Calculated properties

## a-InGaZnO4 (cooling rate 3 K/ps), Zn atom (neighbours O at 1.91, 2.00 and 2.03 Å; nearest metal Zn at 2.90 Å; 2.0 Å from the defect) at an O vacancy (charge +1; the missing O was bonded to 2 Ga and 2 Zn; nearest metals Ga at 1.8 Å, Zn at 2.0 Å, Zn at 2.3 Å, Ga at 2.4 Å and Ga at 3.6 Å)
LAK on r2SCAN geometries results
remark: a learned potential made the glass; this form is never the stable one in HSE06
s-orbital spin population in the atom's PAW sphere: 0.016 electrons
p-projected spin density integrated over the atomic PAW sphere: 0.028 electrons
d contribution to the atomic spin moment inside the PAW sphere: 0.019 electrons